Relaxed structures from a DFT study of As on Ga's site near the interface of HfO2 on GaAs(110)

They can include metastable forms and reference structures, such as a clean host or a free molecule. Learned potentials proposed many of the starting structures, and made any amorphous part.

A periodic cell (As97Ga95H8Hf78O156, charge -4), relaxed in HSE06:
434
Lattice="11.3358 12.0234 0 -11.3358 12.0234 0 -0.0142 0.5917 27.5038" pbc="T T T"
As 3.401 10.793 0.13
Ga -3.155 14.319 0.128
Ga 8.184 14.284 0.052
As 7.161 8.348 0.192
As -10.089 12.141 0.303
As 1.333 12.112 0.338
As 6.785 16.335 0.331
As -4.41 16.454 0.275
As 1.349 3.992 0.406
Ga -2.554 10.347 0.41
Ga -8.496 14.049 0.414
Ga 2.754 14.132 0.41
As 1.191 8.124 0.461
Ga 8.64 10.223 0.508
As 1.299 16.151 0.457
Ga 2.498 6.136 0.608
Ga -8.688 10.179 0.582
Ga -3.017 6.106 0.748
As -4.02 8.342 0.683
Ga -2.916 18.386 0.661
As 1.295 20.138 0.743
Ga 2.63 18.095 0.817
Ga 5.8 12.192 2.133
As -1.532 2.199 2.168
Ga 5.725 8.261 2.158
Ga -5.468 12.216 2.186
As -1.502 14.202 2.177
As 4.25 6.262 2.337
As 4.286 10.272 2.32
Ga -5.723 16.264 2.347
Ga 0.008 0.252 2.389
Ga -0.028 4.114 2.405
As -7.034 10.273 2.385
Ga 0.046 12.243 2.398
As 4.255 14.134 2.381
As -7.013 14.155 2.388
Ga 5.595 16.176 2.445
As -1.382 6.177 2.539
Ga -0.021 8.249 2.509
Ga -5.646 8.28 2.532
As -1.369 10.261 2.535
Ga -0.065 16.156 2.45
As 4.321 18.259 2.526
As -1.412 18.2 2.561
As -1.376 22.302 2.557
Ga -0.102 20.247 2.714
As 7.03 8.232 4.342
Ga 2.84 10.239 4.34
As -4.246 12.214 4.345
As 7.085 12.225 4.301
Ga -2.826 14.218 4.27
Ga 8.525 14.198 4.282
As 1.472 4.183 4.365
Ga 2.885 6.216 4.376
Ga -8.475 10.268 4.407
As 1.423 12.248 4.439
As -9.905 12.267 4.421
Ga -8.408 14.209 4.409
Ga 2.905 14.194 4.419
As -4.278 16.213 4.371
As 1.453 16.198 4.397
As 7.077 16.187 4.417
Ga -2.841 6.162 4.489
As -4.218 8.21 4.509
As 1.449 8.21 4.457
Ga -2.831 10.236 4.482
Ga 8.467 10.22 4.471
Ga -2.903 18.243 4.477
Ga 2.847 18.232 4.491
As 1.466 20.257 4.563
As -1.399 2.206 6.324
Ga 5.699 12.212 6.32
As -1.419 14.231 6.324
Ga 0.017 0.203 6.438
Ga 0.053 4.19 6.365
As 4.28 6.208 6.417
Ga 5.686 8.226 6.376
As -7.075 10.227 6.431
As 4.251 10.226 6.37
Ga -5.64 12.218 6.362
Ga 0.012 12.234 6.449
Ga -5.645 16.219 6.41
Ga 0.019 16.227 6.381
Ga 5.691 16.205 6.441
As -1.419 18.231 6.445
As -1.39 6.189 6.46
Ga -5.656 8.219 6.479
Ga 0.03 8.201 6.46
As -1.384 10.211 6.472
As -7.057 14.214 6.455
As 4.274 14.207 6.453
As 4.283 18.222 6.489
Ga 0.007 20.238 6.528
As -1.406 22.242 6.467
As 7.113 12.201 8.338
Ga -2.818 14.228 8.345
Ga 8.525 14.218 8.337
As 1.475 4.205 8.363
Ga 2.888 6.21 8.444
As 7.091 8.225 8.411
Ga -8.492 10.225 8.447
Ga 2.849 10.23 8.4
As -4.214 12.2 8.362
As -4.248 16.224 8.438
As 1.458 16.23 8.372
Ga -2.825 18.234 8.448
Ga -2.812 6.198 8.458
As -4.23 8.217 8.477
As 1.454 8.2 8.465
Ga -2.779 10.202 8.49
Ga 8.548 10.205 8.486
As -9.923 12.217 8.483
As 1.411 12.221 8.485
Ga -8.479 14.2 8.457
Ga 2.851 14.205 8.453
As 7.097 16.217 8.453
Ga 2.874 18.23 8.498
As 1.447 20.223 8.514
As -1.344 2.217 10.318
Ga -5.649 12.2 10.345
Ga 5.684 12.205 10.324
As -1.354 14.244 10.329
Ga 0.084 4.211 10.354
Ga 5.661 8.252 10.405
As 4.204 10.234 10.437
Ga -5.698 16.213 10.437
Ga 0.071 16.24 10.362
Ga 5.64 16.212 10.447
As -1.402 18.213 10.448
As -1.387 6.188 10.452
As 4.269 6.227 10.486
Ga -5.674 8.246 10.463
Ga 0.076 8.16 10.506
As -7.129 10.229 10.478
As -1.328 10.175 10.504
Ga -11.299 12.218 10.545
As -7.09 14.188 10.481
As 4.242 14.193 10.473
As 4.267 18.246 10.529
Ga 0.062 20.182 10.54
As -1.337 22.199 10.507
Ga 0.036 12.224 10.55
As -4.039 12.197 12.207
As 7.295 12.202 12.185
Ga 8.526 14.312 12.246
As 1.544 4.184 12.32
Ga -2.824 14.315 12.257
As 1.529 16.205 12.329
Ga -2.928 6.218 12.368
As 7.031 8.241 12.415
As -4.31 16.224 12.45
As 7.045 16.222 12.443
Ga -2.948 18.243 12.357
As -4.289 8.239 12.462
Ga -2.742 10.134 12.507
Ga 8.577 10.132 12.502
Ga -8.584 10.22 12.515
Ga 2.761 10.228 12.483
Ga 2.99 6.163 12.625
As 1.464 8.132 12.558
Ga -8.415 14.159 12.59
Ga 2.919 14.16 12.582
As 1.451 20.152 12.591
As -9.969 12.239 12.655
As 1.367 12.242 12.658
Ga 2.975 18.178 12.661
Ga 5.726 12.12 13.948
Ga -5.621 12.114 13.958
As -1.292 2.357 14.194
Ga 0.028 4.515 14.16
As -1.307 14.369 14.212
Ga -0.006 16.531 14.156
As -1.651 6.24 14.423
Ga -0.141 8.2 14.432
As -7.142 10.246 14.416
As 4.2 10.245 14.381
As -1.678 18.263 14.415
Ga -0.169 20.213 14.45
Ga -5.675 8.244 14.514
Ga 5.661 8.245 14.478
Ga 5.706 16.173 14.538
As -6.978 14.087 14.574
As 4.355 14.084 14.558
Ga -5.644 16.197 14.56
As 4.288 6.204 14.731
As -1.527 10.201 14.691
Ga -0.197 12.241 14.684
Ga 11.122 12.236 14.657
As 4.312 18.203 14.749
As -1.555 22.228 14.699
H -2.355 14.46 15.299
H 8.998 14.471 15.281
O 1.203 5.11 15.41
O 1.176 17.093 15.418
O -4.804 11.707 15.609
O 6.551 11.723 15.588
H 6.669 8.426 15.656
H -4.713 8.454 15.73
O 7.015 16.125 15.975
O -4.336 16.162 15.999
O 0.425 8.038 16.313
O 0.392 20.013 16.318
O 0.08 0.701 16.525
Hf 4.383 11.913 16.627
O 0.097 12.735 16.555
Hf -6.956 11.944 16.658
Hf -3.003 5.573 16.756
Hf 1.611 6.283 16.838
Hf -3.028 17.659 16.772
Hf 1.559 18.265 16.848
O -2.657 7.924 17.23
O -2.703 19.947 17.234
O -2.275 3.788 17.333
O -2.283 15.839 17.336
O -4.801 6.282 17.443
Hf -1.06 9.07 17.368
Hf -4.077 11.616 17.407
Hf 7.254 11.589 17.404
Hf -1.075 21.115 17.372
O -8.539 10.757 17.491
O 2.78 10.756 17.53
O -8.26 13.215 17.501
O -5.464 13.218 17.493
O 3.078 13.213 17.474
O 5.824 13.184 17.482
O -4.82 18.34 17.485
O 5.399 10.437 17.623
O 8.462 13.332 17.638
Hf 6.898 14.856 17.643
O 3.236 19.492 17.634
Hf -0.985 2.243 17.724
O 2.907 4.924 17.724
O 3.262 7.521 17.704
O -2.802 13.343 17.731
Hf -0.952 14.352 17.738
Hf -4.412 14.899 17.675
O 2.872 16.922 17.734
O -5.925 10.512 17.762
O -2.308 10.681 17.85
O -6.245 15.805 17.922
O 5.061 15.795 17.854
O 0.255 5.572 18.024
O 8.985 10.645 17.978
O 0.218 17.522 18.042
Hf 4.63 17.938 18.023
Hf 4.642 5.952 18.102
Hf -10.068 12.126 18.099
Hf 1.323 12.185 18.113
O 1.039 2.393 18.258
O 1.08 14.452 18.258
Hf -8.153 15.037 18.422
Hf 3.199 15.021 18.424
Hf -7.596 9.284 18.491
O 0.245 22.297 18.539
Hf 3.794 9.348 18.576
O -2.608 5.968 18.729
O 0.164 10.364 18.672
O -2.614 17.99 18.737
Hf -3.908 7.583 18.909
Hf -3.891 19.648 18.961
O -0.666 7.938 19.085
O 10.743 12.821 19.149
O -0.752 19.935 19.055
O -6.058 7.766 19.217
O -0.51 12.893 19.186
O 5.306 7.811 19.261
O -4.083 11.795 19.507
O 7.118 11.805 19.488
Hf -0.77 5.907 19.64
Hf -0.794 17.94 19.64
O -0.921 3.45 19.672
Hf -2.025 11.669 19.673
O -4.166 15.226 19.709
O 7.112 15.256 19.655
O -0.917 15.398 19.701
O -3.646 9.296 19.86
Hf 9.174 11.636 19.867
O 2.237 21.057 19.889
O 2.301 9.182 20.002
O 7.675 9.282 20.04
O -9.421 12.66 20.018
O 1.991 12.708 20.048
O -6.413 17.274 20.043
O 4.876 17.273 19.991
O 2.216 3.723 20.065
O 4.473 10.762 20.081
O 4.402 14.103 20.059
O -6.998 14.177 20.069
O 2.262 15.725 20.098
O -7.087 10.37 20.215
Hf 0.256 9.13 20.382
Hf 0.23 21.082 20.377
Hf 0.668 2.352 20.484
Hf 0.747 14.36 20.52
Hf -5.038 10.479 20.686
O -4.099 6.859 20.805
O -4.095 18.729 20.762
Hf -2.6 3.427 20.915
Hf 6.375 10.588 20.889
O 8.964 13.403 20.905
O 0.656 6.346 21.038
O -2.419 13.238 21.035
Hf -2.54 15.362 20.986
Hf -5.816 15.491 21.017
Hf 5.488 15.485 21.039
O 0.683 18.436 20.991
O -0.968 22.528 21.036
O -1.158 10.524 21.078
Hf 3.718 12.432 21.126
O -1.959 5.303 21.191
O -1.897 17.253 21.223
Hf 5.252 18.839 21.248
Hf 5.288 6.886 21.275
Hf -7.845 12.616 21.251
O 3.291 6.98 21.382
O 3.3 19.083 21.508
Hf 2.254 5.128 21.58
O -5.903 12.091 21.637
Hf 2.241 17.18 21.59
O -1.333 7.985 21.741
O -1.258 20.05 21.714
Hf -8.188 9.158 21.773
O -6.02 8.84 21.891
O 5.265 8.904 21.877
O 8.16 11.227 21.863
O 0.039 1.285 22.119
O 0.867 3.67 22.119
Hf 3.033 8.964 22.072
O 0.889 15.696 22.128
O -4.093 16.289 22.149
O 7.17 16.419 22.07
O 0.077 13.355 22.206
O 4.011 16.267 22.249
O 1.06 8.799 22.292
O 5.478 11.806 22.331
O -7.268 16.257 22.29
O 1.19 20.897 22.252
O -3.718 10.887 22.365
O 2.861 10.964 22.366
Hf -3.215 6.268 22.561
O -8.27 11.055 22.579
O -8.47 13.856 22.59
Hf -3.157 18.247 22.556
O 3.187 13.511 22.721
O -5.448 14.327 22.742
O 5.854 14.458 22.733
Hf -2.08 9.533 22.785
Hf -2.194 21.609 22.766
O -2.136 2.977 22.854
Hf 9.482 12.879 22.879
O -1.972 14.991 22.941
Hf -1.746 12.841 22.955
Hf 0.114 7.148 23.136
Hf 0.155 19.299 23.094
O -3.602 20.162 23.079
O -5.486 6.538 23.175
O -5.478 18.514 23.167
O 1.758 5.928 23.385
O -3.566 8.282 23.408
Hf -5.122 12.274 23.439
O 1.689 17.912 23.384
O -1.459 5.979 23.545
O -1.376 18.07 23.651
Hf 0.852 2.398 23.771
O -1.173 11.09 23.774
O -1.267 23.157 23.786
O 3.593 8.465 23.9
Hf -5.533 8.64 23.944
Hf 0.559 14.64 23.904
Hf 5.832 8.742 23.966
O -7.789 8.824 23.971
Hf 4.19 15.023 24.009
Hf -7.172 15.06 24.012
Hf 7.487 15.207 23.973
O -3.484 13.161 24.087
O 7.787 13.17 24.109
Hf -3.767 15.208 24.053
O 7.187 10.254 24.166
Hf 3.06 11.852 24.173
O -1.113 20.623 24.216
O -0.914 8.644 24.25
O -5.805 10.597 24.312
Hf 6.182 11.966 24.255
O -3.594 5.31 24.467
O -6.78 12.97 24.522
O -3.566 17.36 24.478
O -0.726 1.421 24.627
Hf -7.981 11.4 24.571
O 2.28 15.378 24.618
O -9.661 12.461 24.673
O 1.488 12.914 24.683
O 2.365 3.221 24.826
O 0.119 4.109 24.822
O 4.671 10.473 24.819
O 4.552 13.097 24.81
O -0.856 13.376 24.774
O 3.973 17.09 24.808
O 3.95 5.039 24.883
O -5.449 15.576 25.018
O 0.047 16.327 25.045
O 1.74 10.442 25.116
O 5.872 15.576 25.078
Hf -5.581 17.743 25.162
Hf 5.792 17.695 25.228
O 0.89 19.329 25.187
Hf -1.507 5.087 25.338
Hf 1.94 5.297 25.294
O 0.289 6.727 25.298
Hf 2.003 17.329 25.3
O 0.969 21.913 25.329
Hf 0.044 11.624 25.405
Hf -0.088 23.7 25.38
Hf -1.67 17.218 25.452
O -5.624 7.623 25.589
O 5.609 7.634 25.555
Hf 2.542 20.587 25.689
O -2.554 3.415 25.805
O -2.581 15.431 25.815
Hf 3.212 9.017 25.934
Hf -0.61 20.637 26.109
O 2.838 7.004 26.213
Hf -0.769 8.248 26.202
O -7.922 10.34 26.327
O 3.115 18.826 26.445
O -1.244 10.327 26.547
O -1.951 6.699 26.629
O -1.61 18.881 26.61
O -1.291 22.481 26.625
H 3.74 14.871 26.714
H -7.444 14.584 26.766
H -4.947 8.865 27.002
H 4.314 8.955 27.412
As -4.263 12.712 27.498
As 7.077 12.683 27.461
